{"formula": "BaCo2(AsO4)2", "sg": "P-1", "xc": "r2SCAN+U", "electric field gradient V_zz at Ba [×10²¹ V/m²]": 8.47, "asymmetry parameter η of the Ba EFG tensor": 0.87, "Ba quadrupolar coupling constant C_Q (absolute value) [MHz]": 48.4, "max. NQR freq. (Ba) [MHz]": 27.0, "electric field gradient V_zz at Co [×10²¹ V/m²]": -5.34, "asymmetry parameter η of the Co EFG tensor": 0.29}